Calculations on interstitial Rh in diamond cubic Si (space group Fd-3m) (charge -1, atom: Rh with 10 Si at 2.37 to 3.00 Å, part of the defect) with r2SCAN ΔSCF (remark: such values missed their lab check, which had only other elements; one k-point can split like atoms by about 0.3 eV) yield a Rh 3d core-level binding energy shift relative to substitutional Rh on the Si site in charge state -1 of -0.80 eV, an initial-state component of the Rh 3d XPS chemical shift, referenced to rhodium substituting for silicon in the -1 charge state of -0.68 eV and a final-state component of the Rh 3d CLS (vs. Rh_Si with q = -1) of -0.12 eV.

Calculations on the initial uptake of bis(ethylcyclopentadienyl)ruthenium after the inhibitor (dimethylamino)trimethylsilane (100 Pa; a layer with a one-molecule gap in each cell wherever it stays) on bare Ru(0001) versus 4H-SiC(0001), with one OH on each top Si atom (precursor supplied at 10 Pa) with transition-state theory on optB88-vdW//r2SCAN+rVV10 (no better than guessing on published processes) (remark: r2SCAN+rVV10 missed its lab check on sticking probabilities; first steps on ideal surfaces, not a film's selectivity; this approach missed its lab check on selectivity; uptake on Ru(0001) may be too high; uptake on hydroxylated SiC may be too high) yield a base-10 logarithm of the Ru(0001)-to-hydroxylated-SiC uptake rate ratio at 150 °C of 26.8, a base-10 logarithm of the Ru(0001)-to-hydroxylated-SiC uptake rate ratio at 250 °C of 22.9 and a base-10 logarithm of the Ru(0001)-to-hydroxylated-SiC uptake rate ratio at 350 °C of 20.2.

Calculations on the second transition state in the aqueous cleavage of the Si-N bond of Si(NH2)F2-NHSiH3 (a cluster model of silicon nitride) by acid hydrolysis with H3O⁺ (3 further explicit waters, etchant at 1 mol/L, associative path; at this point: H transfer) with B3LYP-D4/C-PCM yield a Si–N_LG distance (LG: leaving group) of 1.710 Å and an abs(ν_imag) of 479 cm⁻¹.

With r2SCAN+rVV10, we obtain for the reaction B2H6(g) → BH3* + BH3(g) (dissociative adsorption) at two bonded surface atoms (bare Ge and bare Ge) on hydrogen-passivated silicon (110) surface outside the reaction site (surface supercell of 1.25 nm²) (remark: this method missed its lab check on barriers; the products lie above the transition state; the saddle covers only part of the step) a barrier height referenced to the adsorbed state of 0.93 eV, a saddle-point energy relative to the separated reactants of 0.63 eV and a maximum uphill energy along the full pathway through desorption, from any state to any later one of 1.37 eV.

With PBEsol ΔSCF on r2SCAN+rVV10 geometries, we obtain for a surface Ru atom (bonded to 9 Ru, and to N of the adsorbate; 1.2 Å below the adsorbate-free surface's top heavy atom) beside intact adsorbed N2 on (2×2)-O/Ru(0001) (0.25 ML, hcp hollow) (adsorbed at a surface density of 0.99 × 10¹⁴ per cm²) a Ru 3d5/2 binding energy (referenced to the Fermi level, calibrated to one measured line) of 279.79 eV and a Ru 3d5/2 CLS relative to the substrate component of -0.20 eV.

Calculations on In-doped, O-deficient tetragonal HfO2 (P42/nmc) with In on 18.8% of cation sites and compensating vacancies on 4.69% of O sites (unstressed, disorder represented by a single Hf26In6O61 quasirandom cell) with r2SCAN+rVV10 (remark: not checked against measurements; the tetragonal cell is distorted, and is tetragonal only on average) yield a shortest cell edge in the pseudocubic setting of 5.083 Å, a middle pseudocubic lattice parameter of 5.100 Å and a longest pseudocubic lattice constant of 5.105 Å.

Calculations on ZnO (P63mc) with Ga on 2.78% of the Zn sites (1.2×10²¹ cm⁻³) (periodic array of neutral dopants, at the undoped r2SCAN lattice, no spin-orbit coupling) with LAK on r2SCAN geometries (remark: not checked against measurements) yield a n/ND of 1.

With HSE06 ΔSCF on r2SCAN+rVV10 geometries, we obtain for a Cl atom (in Cl3Zr; bonded to Zr, and to Hf of the surface; one of 2 alike) of reacted ZrCl4 (split into Cl3Zr (on Hf and O) and Cl (on Hf)) on OH-terminated m-HfO2(-111) (terminal OH: 2.3 nm⁻², bridging OH: 2.3 nm⁻²) (adsorbed at a surface density of 0.76 × 10¹⁴ per cm²) (remark: its lab check passed, but had no case like this; other products may be lower) a Cl 2p3/2 BE (vs. E_vac of the adsorbate-free surface, one-point calibration to experiment) of 203.81 eV.

With r2SCAN+rVV10, we obtain for polar orthorhombic (Pca21) ZrO2 with Ga on 12.5% of the cation sites and F on 6.25% of the anion sites (stress-free, one quasi-random Zr28Ga4O60F4 cell, single domain, axis 1 the long one and 3 along the polarization as counted from fluorite) (remark: not checked against measurements; functionals disagree widely) a film piezoelectric modulus d33,f under substrate clamping, along c of -4.12 pm/V.

With r2SCAN, we obtain for interstitial O in amorphous InGaZnO4 (at a site where it rests at charge 0 as a peroxide ion, with O bonded to In at 2.24 Å, In at 2.25 Å, In at 2.30 Å, and O bonded to Ga at 2.09 Å, Ga at 2.32 Å) (remark: a learned potential made the glass; not checked against measurements, and a related check on crystals missed; a single hole may be bound too weakly; one site in one model) a (0/-) CTL below the CBM of 0.76 eV, a (-/2-) CTL below the CBM of 0.85 eV, a (0/-) CTL above the VBM of 0.49 eV and a (-/2-) CTL above the VBM of 0.40 eV.

With rev-vdW-DF2, we obtain for the band of the antisymmetric Si-O stretch of O bonded to two Si (the 2nd highest in wavenumber of 3 such; one mode per cell) on a-SiO2 with OSi(CH3)3 and OH surface densities of 2.1 and 2.1 nm⁻² (simulation cell of 1.5 nm²) (remark: such values missed their lab check in r2SCAN+rVV10; one small patch, and a learned potential made the glass) a harmonic frequency of 1040 cm⁻¹.

Calculations on a surface Si atom (bonded to 4 Ni and Si, and to F of the adsorbate; 0.1 Å above the adsorbate-free surface's top heavy atom) beside reacted CF3 (split into CF2 (on Si) and F (on Si)) on clean NiSi(010) slab (Miller indices referred to the Pnma cell with b shortest) (adsorbed at a surface density of 0.89 × 10¹⁴ per cm²) with r2SCAN on r2SCAN+rVV10 geometries (remark: the thin slab distorts; the surface is metastable, as it has a lower form; other products may be lower) yield a Q_Bader of Si (ground state) of 1.20 e and a net Bader charge of the core-ionized silicon atom, core-hole charge included of 0.52 e.

With r2SCAN+rVV10, we obtain for barium and tantalum co-doped ZrO2, monoclinic P21/c polymorph, 3.12% and 6.25% of cation sites respectively (unstressed, disorder represented by a single Zr29Ta2BaO64 quasirandom cell) a direction-averaged clamped-strain static permittivity of 21.0, a smallest principal component of the clamped static dielectric tensor of 16.8, a middle principal static relative permittivity at fixed strain of 22.4 and a largest principal static dielectric constant at fixed strain of 23.9.

With r2SCAN + Boltzmann transport with a constant mean free path, we obtain for Cu3Au-type Ir3Ta (r²SCAN geometry) (remark: not checked against measurements) a transverse ordinary magnetoresistance Δρ/ρ0 (three-axis mean, B × mean free path = 100 T·nm) of 0.29 %, a transverse ordinary magnetoresistance Δρ/ρ0 (three-axis mean, B × mean free path = 1000 T·nm) of 21 %, a relative resistivity change from orbital motion in a longitudinal magnetic field, averaged over three axes at Bℓ = 100 T nm of 0.044 % and a relative resistivity change from orbital motion in a longitudinal magnetic field, averaged over three axes at Bℓ = 1000 T nm of 0.85 %.

With HSE06-D3(BJ)//r2SCAN+rVV10, we obtain for the reaction N-AlCl2* + H → N-AlCl* + HCl (ligand's removal by a hydrogen atom; following N-H* + AlCl3 → N-AlCl2* + HCl; the grafted Al is bonded to one N and two NH2 of the surface) on AlN(10-10) surface terminated by one NH2 per top-layer Al and one H per top-layer N (surface supercell of 0.93 nm²) (remark: not checked against measurements) a barrier height referenced to the adsorbed state of 0.88 eV, a saddle-point energy relative to the separated reactants of 0.84 eV, a barrier for the back reaction of the adsorbed products of 0.10 eV and a maximum uphill energy along the full pathway through desorption, from any state to any later one of 0.98 eV.

Calculations on the gas-phase dissociative electron attachment e⁻ + AlMe3(NCMe) → AlMe2(NCMe)⁻ + CH3 (NCMe: acetonitrile) with PBE0-D3(BJ)//ωB97X-D3(BJ) (remark: not checked against measurements) yield a thermochemical onset at 0 K of 2.56 eV.

Calculations on CHC* on Rh(211) with optB88-vdW//rev-vdW-DF2 (remark: the same calculation in rev-vdW-DF2 missed its lab check) yield a formation energy with CH4(g) and H2(g) as reference states of 1.61 eV.

Calculations on an O atom (bonded to 1 Ga and 3 Zn; 2.97 Å from the defect) at an O vacancy (charge 0; the missing O was bonded to 4 Zn; nearest metals Zn at 1.5 Å, Zn at 1.7 Å, Zn at 2.0 Å, Zn at 2.1 Å and Zn at 2.8 Å) in a-Ga-Zn-O (cation ratio Ga:Zn = 1:5) with LAK on r2SCAN geometries (remark: such values missed their lab check; a learned potential made the glass; the sign means little, as η is near 1) yield a ¹⁷O quadrupole coupling constant (C_Q) of -2.87 MHz.

With r2SCAN, we obtain for crystalline silicon (Fd-3m) with 7.7×10²⁰ cm⁻³ of antimony impurities occupying 1.56% of the lattice sites (regularly spaced neutral dopants, constrained to the pristine r2SCAN cell, no SO coupling) (remark: the same calculation in HSE06 missed its lab check) an optical effective mass of the undoped host in the rigid-band approximation at the same electron concentration of 0.362 m₀ and an unscreened Drude plasma frequency of the pure host with equivalent rigid-band electron doping of 1.72 eV.

With transition-state theory on optB88-vdW//r2SCAN+rVV10, we obtain for the reaction HfCp(NMe2)3 → C11H22HfN3* + H* (by C-H scission; HfCp(NMe2)3 = (cyclopentadienyl)tris(dimethylamido)hafnium) at a full inhibitor layer of diethyl sulfide (bound by Et2S → C2H5S* + C2H5*; 2.7 per nm²), less one molecule per cell, on bare W(110) (1.48 nm² cell, gas at 10 Pa) (remark: not checked against measurements; an unconfirmed saddle; the inhibitors move aside, over an unknown barrier; with estimated vibrations) an Arrhenius activation energy of the reaction from the adsorbed state at 250 °C of 0.37 eV, a log10 k_fwd (k_fwd in s⁻¹, adsorbed reactant) at 250 °C of 9.5, a log10(k_rev/s⁻¹) at 250 °C of 7.5 and a log10 of the reaction probability per surface collision at 250 °C of -2.3.

With r2SCAN ΔSCF on r2SCAN+rVV10 geometries, we obtain for a Cl atom (bonded to Al; accepting an H bond from O) of intact adsorbed AlMe2Cl on O/TiN(111) (1 ML in bulk-continuation N sites, 1/3 of the O present as OH) (adsorbed at a surface density of 1.08 × 10¹⁴ per cm²) (remark: not checked against measurements; an idealized termination) an initial-state part of the Cl 2p3/2 shift (relative to Cl bonded to Al in gaseous AlMe2Cl, after adding the adsorbate-free surface's work function) of -1.19 eV.

Calculations on the splitting of the cyclic adsorbate CH2CHCHCHCHCH into adsorbed C6H6 and one hydrogen adatom on the (321) face of molybdenum with harmonic transition-state theory on rev-vdW-DF2 (remark: this method missed its lab check on barriers) yield a log10(kf/s⁻¹) at 200 °C of 12.0, a log10(kf/s⁻¹) at 300 °C of 12.3, a log10(kf/s⁻¹) at 400 °C of 12.5 and a log10 of the reverse rate constant in s⁻¹ at 300 °C, per site at unit coverages of 4.6.

With rev-vdW-DF2//r2SCAN+rVV10, we obtain for Mo(CO)6 adsorbed on a full inhibitor layer of benzenethiol (bound by PhSH + OH* → C6H5S* + H2O; 2.7 per nm²) on a-Al2O3 with an OH site density of 7.2 sites/nm² (supercell area of 1.11 nm²) (remark: not checked against measurements; one patch of a glass that a learned potential made; the slab has a lower form) a molecular adsorption energy (negative if bound) of -0.75 eV.

With LAK on r2SCAN geometries, we obtain for an O atom (neighbours In at 2.14 Å (which has 6 O), In at 2.15 Å (5 O), In at 2.20 Å (5 O), In at 2.53 Å (5 O); 2.52 Å from the defect) at an O vacancy (charge +1; the missing O was bonded to 3 In; nearest metals In at 2.0 Å, In at 2.0 Å, In at 2.2 Å, Ga at 3.5 Å and Zn at 3.7 Å) in amorphous In-Ga-Zn oxide (In:Ga:Zn = 3:1:2) (remark: a learned potential made the glass; this form is never the stable one in HSE06) a s-like net spin within the atom's PAW radius of 0.008 electrons and an atomic p spin population (PAW sphere) of 0.043 electrons.

Calculations on a Ga atom (neighbours O at 1.88, 1.89, 1.92 and 2.00 Å; H at 1.70 Å; nearest metal Zn at 3.02 Å; 1.7 Å from the defect) at an O vacancy holding one H (charge -1; as H on metal; the missing O was bonded to 2 In and 2 Ga; nearest metals In at 2.0 Å, In at 2.3 Å, Ga at 2.3 Å, Ga at 2.3 Å and In at 2.9 Å) in amorphous mixed oxide of indium, gallium and zinc in the atomic proportions 3:2:1 with HSE06 ΔSCF on r2SCAN geometries (remark: not checked against measurements; a learned potential made the glass; it may ionize in a larger cell; metals trap two of the electrons, and in HSE06 such forms are almost never as stable as charge +1; without the cell's charged background, about 0.2 eV higher per unit of positive charge) yield a Ga 2p BE shift vs. mean Ga BE of the defect-free film of 0.37 eV.

With HSE06 on r2SCAN+rVV10 geometries, we obtain for antipolar orthorhombic (Pbca) HfO2 with Ga on 12.5% of the cation sites and Ta on 12.5% of the cation sites (stress-free, one quasi-random Hf24Ga4Ta4O64 cell) (remark: not checked against measurements) a calculated VBM–CBM gap (counting any defect levels) of 5.17 eV.

Calculations on a primary Mg recoil in cubic magnesia (MgO) (space group No. 225) (184-atom simulation box at 0 K, one trajectory at recoil energy 97.2 eV, 6 bonded O neighbours, knock-on along [-0.1 0.11 -1] at 8° to the direction towards one of them, O atom 2.1 Å forward along the recoil axis and 0.3 Å off it) with r2SCAN molecular dynamics yield a distance of the primary knock-on atom (PKA) from its initial position at 34.62 fs of 3.06 Å, a distance of the primary knock-on atom (PKA) from its initial position at 51.58 fs of 3.47 Å, a distance of the primary knock-on atom (PKA) from its initial position at 77.66 fs of 3.80 Å, a distance of the primary knock-on atom (PKA) from its initial position at 114.4 fs of 4.12 Å, a distance of the primary knock-on atom (PKA) from its initial position at 170.72 fs of 3.93 Å and a distance of the primary knock-on atom (PKA) from its initial position at 258.21 fs of 4.40 Å.

With r2SCAN-D4//ωB97X-D3(BJ), we obtain for gaseous PH2Ph (name: phenylphosphine) (remark: not checked against measurements) a first vertical ionization energy of 8.94 eV and an ionization energy (adiabatic) of 8.04 eV.

Calculations on gaseous Zn(C5Me5)2 with PBE0-D3(BJ) yield an electric dipole moment of 1.42 D, a HOMO level of -5.14 eV, a calculated frontier orbital energy gap of 4.48 eV, an E_ZPE of 1161.2 kJ mol⁻¹, a molar entropy under standard conditions of pressure, 298 K of 737 J/(mol K) and a harmonic frequency of the mode with the highest IR intensity of 3034 cm⁻¹.

Calculations on the sublimation 1/2 Ta2Cl10(s) → TaCl5(g) (molecular crystal, space group C2/m, 3 formula units per primitive cell) with rev-vdW-DF2 (remark: this method missed its lab check on differences between like compounds; this functional's sublimation energies depend on the pseudopotentials) yield an energy of sublimation in the static-lattice approximation of 88.9 kJ mol⁻¹ and a heat of sublimation at 298 K of 84.0 kJ mol⁻¹.

Calculations on gaseous SeH(iPr) (name: hydrido(isopropyl)selenium) with binary-encounter-Bethe (BEB) theory on Hartree-Fock orbitals with an ωB97M-V threshold (remark: not checked against measurements) yield a peak value of the total electron ionisation cross-section Q_ion of 12.6 Å² and an electron ionization (EI) cross-section peak energy of 68 eV.

Calculations on TiO2 in the rutile structure with Ti partially replaced by Sc and V (1 and 1, respectively, in 8 formula units) (lowest-energy configuration found, zero stress, space group P1) with r2SCAN+rVV10 (remark: not checked against measurements) yield an O-projected weight of the valence band edge of 0.98, a fractional contribution of vanadium to the conduction band edge of 0.68, a fractional contribution of oxygen to the conduction band edge of 0.15 and a fractional contribution of titanium to the conduction band edge of 0.15.